Within DFT (r2SCAN), Sr₂ScSnO₆ (Fm3̄m) is found to have an average volume per atom of 14 Å^3/atom.
Within DFT (r2SCAN), InGaF₄ (Cmcm) is found to have an average volume per atom of 16 Å^3/atom.